First-principles data

PBE+D3(BJ) gives MoReTe4 in Cm a density of electronic states g(E) within roughly 0.2 eV on either side of the Fermi level of 0.443 states/eV per atom.
LDA predicts that AlSb in I$\bar{4}$m2, no. 119 has a density of electronic states g(E) within roughly 0.2 eV on either side of the Fermi level of 0.395 states/eV per atom and a mean carrier speed at the Fermi energy of 11.29 10⁵ m/s.
PBE predicts that NbW$_{5}$ in Cmmm, no. 65 has a density of electronic states g(E) within roughly 0.2 eV on either side of the Fermi level of 0.382 states/eV per atom.
r2SCAN predicts that CsN$_{2}$ in I4/mmm, no. 139 (lattice parameters set to CsO$_{2}$ values) has a density of electronic states g(E) within roughly 0.2 eV on either side of the Fermi level of 0.588 states/eV per atom and a mean carrier speed at the Fermi energy of 4.075 10⁵ m/s.
PBEsol predicts that a sheet of TiVS4 has a density of electronic states g(E) within roughly 0.2 eV on either side of the Fermi level of 0.550 states/eV per atom and a spin polarisation near the Fermi level of 8.89 %.
WC predicts that CoPtGeSi in Pmm2 has a density of electronic states g(E) within roughly 0.2 eV on either side of the Fermi level of 0.587 states/eV per atom, a mean carrier speed at the Fermi energy of 2.995 10⁵ m/s and a maximum local spin moment of 0.263 μ_B.
PBEsol predicts that Hf$_{3}$Nb$_{3}$C$_{4}$ in P3m1, no. 156 (at p = 16 GPa) has a density of electronic states g(E) within roughly 0.2 eV on either side of the Fermi level of 0.510 states/eV per atom.
r2SCAN predicts that RuPtNi$_{2}$Al$_{4}$ in R$\bar{3}$m, no. 166 has a density of electronic states g(E) within roughly 0.2 eV on either side of the Fermi level of 0.562 states/eV per atom.
PBE gives Co2NiSi6 in I4/mmm (-1% uniaxial strain along [100]) a density of electronic states g(E) within roughly 0.2 eV on either side of the Fermi level of 0.255 states/eV per atom, an energy relative to the unstrained structure of 0.866 meV atom⁻¹ and an applied uniaxial stress (σ > 0 for tension) of -2.039 GPa.
r2SCAN+D3(BJ) gives NbWO$_{4}$ in Cmmm, no. 65 a density of electronic states g(E) within roughly 0.2 eV on either side of the Fermi level of 0.488 states/eV per atom.
PBEsol gives Hf$_{2}$TaC$_{3}$ in Immm, no. 71 a density of electronic states g(E) within roughly 0.2 eV on either side of the Fermi level of 0.227 states/eV per atom, an orientationally averaged unscreened plasma frequency of 5.690 eV and a direction-averaged ρλ of 12.04 10⁻¹⁶ Ω m².
LDA gives hcp Ru in P63/mmc (+2.25% biaxial strain in the (10-10) plane) a density of electronic states g(E) within roughly 0.2 eV on either side of the Fermi level of 0.861 states/eV per atom and a mean carrier speed at the Fermi energy of 6.186 10⁵ m/s.